First-principles data

When an O atom (bonded to 3 In and 1 Ga; 3.29 Å from the defect) at interstitial H (charge +1; as a hydroxyl; nearest metals Zn at 2.5 Å, Ga at 2.5 Å, Zn at 2.5 Å, In at 2.7 Å and In at 2.7 Å) in amorphous multicomponent oxide with In, Ga and Zn cations in a mole ratio of 2:1:2 is calculated with LAK on r2SCAN geometries (remark: such values missed their lab check; a learned potential made the glass; includes a lasting rearrangement of the glass), the electric quadrupole coupling constant C_Q of the O-17 nucleus is 1.94 MHz.

We ran r²SCAN on an O atom (bonded to 3 In and 1 Zn; 3.50 Å from the defect) at an O vacancy with one H 2.4 Å away (charge -1; as H on metal; the missing O was bonded to 1 In and 3 Zn; the metals nearest to the vacant site are In at 1.7 Å, Zn at 1.8 Å, Zn at 2.0 Å, Zn at 2.3 Å and In at 3.3 Å) in amorphous oxide of In and Zn in the atomic ratio 1:3 (remark: such values missed their lab check; a learned potential made the glass; it may ionize in a larger cell; metals trap two of the electrons, and in HSE06 such forms are almost never as stable as charge +1) and found that its electric quadrupole coupling constant C_Q of the O-17 nucleus is 3.97 MHz and its electric-field-gradient (EFG) asymmetry η is 0.38.

When an O atom (bonded to 1 In and 2 Ga; 3.42 Å from the defect) at an O vacancy (charge 0; the missing O was bonded to 1 In, 2 Ga and 1 Zn; nearest metals Ga at 1.5 Å, Zn at 1.7 Å, Ga at 2.3 Å, In at 2.3 Å and Ga at 3.5 Å) in amorphous multicomponent oxide with In, Ga and Zn cations in a mole ratio of 1:4:1 is calculated with HSE06 on r2SCAN geometries (remark: such values missed their lab check; a learned potential made the glass), the electric quadrupole coupling constant C_Q of the O-17 nucleus is 5.37 MHz.

We ran r2SCAN with semicore states on an O atom (bonded to 2 In and 1 Ga at 1.86 to 2.27 Å) in amorphous In-Ga oxide (In:Ga = 1:1) (defect-free, quenched sample 5) (remark: such values missed their lab check; a learned potential made the glass) and found that its electric quadrupole coupling constant C_Q of the O-17 nucleus is 5.08 MHz.

We ran HSE06 on r2SCAN geometries on an O atom (bonded to 3 Zn; to 4 Zn without the defect; 3.16 Å from the defect) at interstitial H (charge -1; as a hydroxyl; nearest metals Zn at 2.4 Å, Zn at 2.5 Å, Zn at 2.5 Å, Zn at 2.6 Å and Ga at 2.8 Å) in amorphous oxide of Ga and Zn in the atomic ratio 1:5 (remark: such values missed their lab check; a learned potential made the glass; metals trap two of the electrons, and in HSE06 such forms are almost never as stable as charge +1; includes a lasting rearrangement of the glass) and found that its electric quadrupole coupling constant C_Q of the O-17 nucleus is 3.74 MHz.

When an O atom (bonded to 3 Ga; 3.66 Å from the defect) at interstitial H (charge +1; as a hydroxyl; nearest metals Ga at 2.5 Å, Ga at 2.6 Å, Ga at 3.1 Å, Ga at 3.4 Å and Ga at 3.5 Å) in amorphous oxide of Ga and Zn in the atomic ratio 5:1 is calculated with LAK on r2SCAN geometries (remark: such values missed their lab check; a learned potential made the glass), the electric quadrupole coupling constant C_Q of the O-17 nucleus is 4.54 MHz.

When an O atom (bonded to 1 In and 2 Ga; 3.12 Å from the defect) at an O vacancy holding one H (charge -1; as H on metal; the missing O was bonded to 1 In and 2 Ga; nearest metals Ga at 1.7 Å, Ga at 1.9 Å, In at 1.9 Å, In at 3.2 Å and In at 3.3 Å) in amorphous In-Ga oxide (In:Ga = 2:1) is calculated with HSE06 on r2SCAN geometries (remark: such values missed their lab check; a learned potential made the glass; it may ionize in a larger cell; metals trap two of the electrons, and in HSE06 such forms are almost never as stable as charge +1), the electric quadrupole coupling constant C_Q of the O-17 nucleus is 5.49 MHz.

When an O atom (bonded to 1 Ga and 3 Zn; 3.94 Å from the defect) at interstitial H (charge -1; as H on metal; nearest metals Zn at 1.6 Å, Zn at 1.8 Å, Ga at 2.5 Å, Zn at 3.1 Å and Zn at 3.3 Å) in amorphous In-Ga-Zn oxide (In:Ga:Zn = 1:3:6) is calculated with LAK on r2SCAN geometries (remark: such values missed their lab check; a learned potential made the glass; usually not the lowest form at this charge), the electric quadrupole coupling constant C_Q of the O-17 nucleus is 2.57 MHz.

When an O atom (bonded to 4 In and 1 Zn at 2.20 to 2.40 Å) in amorphous multicomponent oxide with In, Ga and Zn cations in a mole ratio of 3:2:1 (defect-free, quenched sample 3) is calculated with r2SCAN with semicore states (remark: such values missed their lab check; a learned potential made the glass), the electric quadrupole coupling constant C_Q of the O-17 nucleus is -1.72 MHz.

We ran HSE06 on r2SCAN geometries on an O atom (bonded to 4 In; 3.21 Å from the defect) at an O vacancy with one H 3.8 Å away (charge -1; as H on metal; the missing O was bonded to 3 In and 1 Zn; the metals nearest to the vacant site are Zn at 1.8 Å, In at 1.8 Å, In at 2.2 Å, Zn at 2.9 Å and In at 3.2 Å) in amorphous oxide of In and Zn in the atomic ratio 2:1 (remark: such values missed their lab check; a learned potential made the glass; it may ionize in a larger cell; metals trap two of the electrons, and in HSE06 such forms are almost never as stable as charge +1) and found that its electric quadrupole coupling constant C_Q of the O-17 nucleus is -2.29 MHz.

We ran r²SCAN on an O atom (bonded to 3 Ga; 1.64 Å from the defect) at interstitial H (charge -1; as a hydroxyl; nearest metals Zn at 2.3 Å, Ga at 2.4 Å, Ga at 2.5 Å, Ga at 2.7 Å and Ga at 2.8 Å) in amorphous oxide of Ga and Zn in the atomic ratio 2:1 (remark: such values missed their lab check; a learned potential made the glass; metals trap two of the electrons; includes a lasting rearrangement of the glass) and found that its electric quadrupole coupling constant C_Q of the O-17 nucleus is 4.59 MHz and its electric-field-gradient (EFG) asymmetry η is 0.36.

When an O atom (bonded to 1 In and 2 Ga; 3.71 Å from the defect) at interstitial H (charge +1; as a hydroxyl; nearest metals In at 2.5 Å, In at 2.6 Å, Ga at 2.9 Å, In at 3.2 Å and In at 3.5 Å) in low-density non-crystalline InGaZnO$_4$ (mass density 5.53 g/cm³) is calculated with HSE06 on r2SCAN geometries (remark: such values missed their lab check; a learned potential made the glass; the sign means little, as η is near 1), the electric quadrupole coupling constant C_Q of the O-17 nucleus is 5.27 MHz.

We ran LAK on r2SCAN geometries on an O atom (bonded to 1 Ga and 2 Zn at 1.84 to 1.86 Å) in amorphous oxide of Ga and Zn in the atomic ratio 1:2 (defect-free, quenched sample 5) (remark: such values missed their lab check; a learned potential made the glass) and found that its electric quadrupole coupling constant C_Q of the O-17 nucleus is 5.18 MHz.

When an O atom (bonded to 2 In and 2 Ga at 1.84 to 2.36 Å) in amorphous oxide of In and Ga in the atomic ratio 3:1 (defect-free, quenched sample 6) is calculated with r2SCAN with semicore states (remark: such values missed their lab check; a learned potential made the glass), the electric quadrupole coupling constant C_Q of the O-17 nucleus is -2.63 MHz.

We ran r²SCAN on an O atom (bonded to 1 In and 2 Ga; 2.55 Å from the defect) at an O vacancy with one H 5.5 Å away (charge +1; as H on metal; the missing O was bonded to 1 In and 2 Ga; the metals nearest to the vacant site are Ga at 1.8 Å, Ga at 2.1 Å, In at 2.3 Å, Ga at 2.8 Å and Ga at 3.3 Å) in amorphous In-Ga-Zn oxide (In:Ga:Zn = 2:3:1) (remark: such values missed their lab check; a learned potential made the glass) and found that its electric quadrupole coupling constant C_Q of the O-17 nucleus is -3.83 MHz and its electric-field-gradient (EFG) asymmetry η is 0.74.

We ran LAK on r2SCAN geometries on an O atom (bonded to 2 In and 2 Ga; 2.80 Å from the defect) at an O vacancy holding two H (charge +2; as one H on metal and a hydroxyl; the missing O was bonded to 2 Ga; nearest metals Ga at 1.8 Å, Ga at 2.0 Å, Ga at 2.7 Å, In at 3.3 Å and In at 3.5 Å) in amorphous oxide of In and Ga in the atomic ratio 1:2 (remark: such values missed their lab check; a learned potential made the glass) and found that its electric quadrupole coupling constant C_Q of the O-17 nucleus is -3.11 MHz.